Calculated properties

crystal & symmetry & case & method & remark & result \\
\hline
amorphous Al2O3 with 7.2 OH per nm² & - & reaction O-H* + MoO2Cl2 → O-MoO2Cl* + HCl at a full inhibitor layer of ethanethiol (bound by EtSH + OH* → C2H5S* + H2O; 4.5 per nm²), less one molecule per cell,, 1.11 nm² cell & HSE06-D3(BJ)//r2SCAN+rVV10 & not checked against measurements; one patch of a glass that a learned potential made; the slab has a lower form & ETS − E(separated reactants) -0.70 eV; activation energy Ea referenced to the adsorbed state 0.59 eV; energy of the adsorbed products relative to the separated reactants -1.00 eV; overall reaction energy, separated reactants to separated products -0.73 eV \\
gaseous TaCl4(NSi2H6) & - & name: tetrachloro(disilylamido)tantalum & ωB97X-D3(BJ) & - & net atomic charge of tantalum in the Hirshfeld scheme 0.66 e; min. signed Hirshfeld charge on one Cl atom -0.15 e; most positive chlorine Hirshfeld atomic charge -0.14 e; Hirshfeld charge on the disilylamido ligand -0.08 e \\
gas-phase dissociation SnMe2 → SnMe + CH3 & - & - & B2GP-PLYP-D3(BJ)//ωB97X-D3(BJ) & not checked against measurements & energy required to break the bond at T = 0 K 2.31 eV \\
electron attachment to an isolated PH₂(NH₂) molecule with dissociation into neutral PH₂ and the NH₂⁻ anion & - & - & CCSD(T)//ωB97X-D3(BJ) & not checked against measurements & thermochemical reaction threshold ΔE(0 K) 2.44 eV \\
pristine W(110) & - & reaction C2H5S* → C2H4 + SH* at a full inhibitor layer of diethyl sulfide (bound by Et2S → C2H5S* + C2H5*; 2.7 per nm²), simulation cell cross-section 1.48 nm² & r2SCAN+rVV10 & - & lower bound for the imaginary normal-mode frequency of the first-order saddle point 560 1/cm \\
gaseous ZrCl3(OEt) & - & name: trichloro(ethoxo)zirconium & ωB97M-V//ωB97X-D3(BJ) & - & oxygen 2p content of the orbital vacated by vertical electron removal 48 %; chlorine 3p content of the orbital vacated by vertical electron removal 25 %; hydrogen 1s content of the orbital vacated by vertical electron removal 15 %; carbon 2p content of the orbital vacated by vertical electron removal 9 %; r_rms (ionized orbital, vertical ionization) 2.2 Å \\
4-atom molybdenum nucleus on α-cristobalite SiO₂(101) bearing 4.9 single (non-geminal) silanols per nm² & - & no reaction with the surface & HSE06+D3(BJ)//r2SCAN+rVV10 & the same calculation in r2SCAN+rVV10 missed its lab check; may include a change of the surface itself; rests on an intact structure that is metastable against reacting with the surface; the flat form isn't level & energy of the heaped or upright form less the flat-lying form 0.57 eV \\
HfO₂ (polar orthorhombic Pca2₁) doped with Be on 3.12% of the cation sublattice and charge-balanced by vacancies on 1.56% of O sites & - & film orientation (001), biaxial strain +2%, alloy model: one Hf₃₁BeO₆₃ SQS, domain state: single, tensor axes: 1 = long axis, 3 = P direction from the fluorite reference & r2SCAN & not checked against measurements & e33 piezoelectric coefficient -2.39 C m⁻²; e31 piezoelectric coefficient -3.46 C m⁻²; e32 piezoelectric coefficient -1.99 C m⁻²; e15 piezoelectric coefficient -0.58 C m⁻²; e24 piezoelectric coefficient 0.28 C m⁻² \\
gaseous TaOBr⁺ & - & cation of: bromooxotantalum & ωB97M-V//ωB97X-D3(BJ) & - & ground state multiplicity M 2 \\
single W atom adsorbed on the Ru(0001) surface at a biaxial tensile strain of 1.5% & - & - & r2SCAN+rVV10 & this method missed its lab check on metal adatoms & adsorption energy referenced to the isolated gas-phase atom (negative if bound) -6.982 eV \\
tetragonal (P42/nmc) HfO2 & - & clamped to the polar phase's (011) plane at 0% biaxial strain, in its own lowest orientation & LDA & not checked against measurements & average ion-clamped dielectric constant ε∞ 5.19 \\
the gas-phase dissociation IrOCl2 → IrOCl + Cl & - & - & PBE0-D3(BJ)//ωB97X-D3(BJ) & not checked against measurements & energy required to break the bond at T = 0 K 3.18 eV \\
β-ZrF4(-111) & - & reaction ZrCl3* + F* + SiCl4(g) → ZrCl4* + SiFCl3(g) at a top Zr atom (originally bonded to 6 F), 1.80 nm² cell & HSE06-D3(BJ)//r2SCAN+rVV10 & not checked against measurements; a state may be metastable & reaction energy for uptake of the ligand 0.28 eV \\
isolated system of one neutral sulfur atom and one neutral potassium atom & - & b = 0 trajectory on the lowest electronic state found, as a function of relative translational energy & scalar-relativistic MP2 & not checked against measurements & distance of closest approach at 1000 eV 0.445 Å; distance of closest approach at 3000 eV 0.2851 Å \\
gas-phase dissociative ionization e⁻ + Me2SO → CH3SO⁺ + CH3 + 2 e⁻ & - & parent molecule: dimethyl sulfoxide & PBE0-D3(BJ)//ωB97X-D3(BJ) & not checked against measurements & thermochemical reaction threshold ΔE(0 K) 11.31 eV \\
a-InGaZnO₄ obtained at a quenching rate of 270 K ps⁻¹ & - & Zn atom (bonded to 4 O; 3.32 Å from the defect) at interstitial H (charge -1; as a hydroxyl; nearest metals Zn at 2.6 Å, In at 2.7 Å, In at 2.7 Å, In at 2.7 Å and In at 2.9 Å) & r2SCAN & not checked against measurements; a learned potential made the glass; it may ionize in a larger cell; metals trap two of the electrons, and in HSE06 such forms are almost never as stable as charge +1; without the cell's charged background, about 0.2 eV higher per unit of positive charge; with the core hole its sign may differ & initial-state ΔBE(Zn 1s) vs. the Zn mean in the defect-free film -0.12 eV; initial-state contribution to the Zn 1s binding energy shift, referenced to the same atom with no defect present -0.12 eV \\
an N dangling bond (backed by two Si and one Al) with Se in place of the N near the interface of Si3N4 on the polar faces of Al0.25Ga0.75N & - & 1.1 Å into the amorphous Si3N4 from interface 1, the metal face, (0001), of Al0.25Ga0.75N against Si3N4 & HSE06 & one site in one model & net spin polarization N↑ − N↓ in charge state 0 0.00 μB; nearest-neighbour distance of the Se atom (Se–Si), q = 0 2.267 Å; IAO partial charge on Se (charge state 0) -0.14 e \\
pristine Co(0001) & - & MoCl5 adsorbed on a full inhibitor layer of (dimethylamino)trimethylsilane (bound by SiMe3(NMe2) → SiC5H14N* + ½ H2; 2.0 per nm²), less one molecule per cell,, simulation cell cross-section 1.47 nm² & r2SCAN+rVV10 & not checked against measurements & adsorption energy of the intact molecule, negative when bound -5.25 eV \\
one W atom on suspended single-layer 1H-MoSe₂ with two vertically aligned Se vacancies, one per face & - & at the energy maximum along the penetration reaction coordinate & r2SCAN+rVV10 & - & atom-to-midplane distance of the sheet 0.00 Å; net Bader charge of W 0.17 e; Hirshfeld moment on W 0.00 μB; total magnetic moment 0 μB; distance of closest approach between W and Mo atoms 2.25 Å; structural deformation energy of the sheet 3.34 eV \\
Si2CN4 & Aea2 & B on C's site, with the pure elements as reservoirs & HSE06 & not checked against measurements & formation energy ΔEf with the Fermi level at the center of the bandgap -0.72 eV; ground-state defect charge for EF − EV = Eg/2 -1 e; formation energy (charge 0, Fermi level at VBM) 0.56 eV; formation energy (charge -1, Fermi level at VBM) 2.19 eV \\
gas-phase electron-impact dissociative ionization RhI₃ + e⁻ → RhI₂⁺ (rearranged) + I + 2e⁻ & - & - & PBE0-D3(BJ)//ωB97X-D3(BJ) & not checked against measurements; includes a large, rough spin-orbit shift; a ground state's spin is unsure & thermochemical reaction threshold ΔE(0 K) 10.34 eV \\
the gas-phase ion-pair formation e⁻ + GeFI3 → GeFI2⁺ + I⁻ + e⁻ & - & - & ωB97M-V//ωB97X-D3(BJ) & not checked against measurements & thermochemical reaction threshold ΔE(0 K) 7.49 eV \\
the gas-phase dissociation WOBr2 → WOBr + Br & - & - & PBE0-D3(BJ)//ωB97X-D3(BJ) & not checked against measurements; a ground state's spin is unsure & energy required to break the bond at T = 0 K 4.05 eV \\
a-InGaZnO (In:Ga:Zn = 5:1:6) & - & In atom (neighbours O at 2.13, 2.18, 2.19, 2.21 and 2.34 Å; H at 2.01 Å; nearest metal Zn at 3.12 Å; 2.01 Å from the defect) at an O vacancy holding two H (charge 0; as two H on metals; the missing O was bonded to 3 In; nearest metals In at 2.0 Å, In at 2.4 Å, In at 2.5 Å, In at 2.6 Å and In at 3.1 Å) & LAK on r2SCAN geometries & such values missed their lab check, which had only other elements; a learned potential made the glass; includes a lasting rearrangement of the glass & ¹¹⁵In quadrupolar coupling constant C_Q -143 MHz; quadrupole asymmetry parameter η 0.59 \\